{"formula": "trigonal RbLiOsBr6", "sg": "P312", "xc": "r2SCAN+rVV10", "4p-projected electron count per Rb site in the occupied bands": 6.0, "centroid of the occupied Rb 4p PDOS (E_VBM = 0) [eV]": -10.55, "5d-projected electron count per Os site in the occupied bands": 6.3, "centroid of the occupied Os 5d PDOS (E_VBM = 0) [eV]": -3.26, "4p-projected electron count per Br site in the occupied bands": 5.4, "centroid of the occupied Br 4p PDOS (E_VBM = 0) [eV]": -2.72}
{"formula": "tetragonal Hf4Ru3Rh", "sg": "I4/mmm", "xc": "r2SCAN meta-GGA", "5d-projected electron count per Hf site in the occupied bands": 2.8, "EF-referenced center of mass of the occupied Hf 5d partial DOS [eV]": -3.34, "4d-projected electron count per Ru site in the occupied bands": 7.4, "EF-referenced center of mass of the occupied Ru 4d partial DOS [eV]": -3.08, "4d-projected electron count per Rh site in the occupied bands": 8.3, "EF-referenced center of mass of the occupied Rh 4d partial DOS [eV]": -3.64}
{"formula": "cubic Y3Sc2Al3O12 (yttrium scandium aluminum garnet)", "sg": "Ia-3d", "xc": "r2SCAN meta-GGA", "2p-projected electron count per O site in the occupied bands": 5.1, "centroid of the occupied O 2p PDOS (E_VBM = 0) [eV]": -1.80}
{"formula": "monoclinic Sr3CuAu3", "sg": "C2/m", "xc": "r2SCAN meta-GGA", "3d-projected electron count per Cu site in the occupied bands": 9.9, "EF-referenced center of mass of the occupied Cu 3d partial DOS [eV]": -2.64, "5d-projected electron count per Au site in the occupied bands": 9.8, "EF-referenced center of mass of the occupied Au 5d partial DOS [eV]": -4.74}